Q: What does r²SCAN molecular dynamics give for one impact of a neutral 25 eV Ar atom on p(2×2)-reconstructed Si(100) (initially bare, buckled dimers) after an uptake of 10.2 Cl atoms nm⁻² (θ = 0° from the surface normal, impact parameter b = 1.95 Å (Cl, depth 1.1 Å) and 1.75 Å (Si, depth 4.3 Å), T_slab = 0 K, depth = 0 at the topmost host atom, negative above) (remark: one trajectory, not a mean)?
A: The depth of the projectile (at 452.4 fs) is -0.75 Å.

Q: What does r²SCAN molecular dynamics give for one impact of a neutral 50 eV Ne atom on clean monoclinic HfO2(-111) surface (incident along the normal, aimed at a point 0.1 Å from the highest Hf atom, on a line that passes 1.69 Å from O at the top and 0.10 Å from Hf 0.9 Å below the top, slab at 0 K, depths below the host's highest atom, negative above it) (remark: the pseudopotentials make the closest collision's repulsion too high; one trajectory, not a mean)?
A: The depth of the projectile (at 0.6 fs) is -3.02 Å, the depth of the projectile (at 3.6 fs) is -2.37 Å, the depth of the projectile (at 6.5 fs) is -1.72 Å, the depth of the projectile (at 9.5 fs) is -1.07 Å, the depth of the projectile (at 12.7 fs) is -0.43 Å and the depth of the projectile (at 14.7 fs) is -0.22 Å.

Task: estimate the r²SCAN molecular dynamics result for one impact of a neutral 5 eV F atom on bare W(110) (incident along the normal, aimed at a point 0.1 Å from the highest W atom, on a line that passes 0.10 Å from W at the top and 1.48 Å from W 2.1 Å below the top, slab at 0 K, depths below the host's highest atom, negative above it) (remark: one trajectory, not a mean).
Answer: depth of the projectile (at 1.1 fs) -3.11 Å, depth of the projectile (at 8.3 fs) -2.48 Å, depth of the projectile (at 14.9 fs) -1.84 Å, depth of the projectile (at 21.4 fs) -1.39 Å, depth of the projectile (at 26.1 fs) -1.60 Å and depth of the projectile (at 33.5 fs) -2.23 Å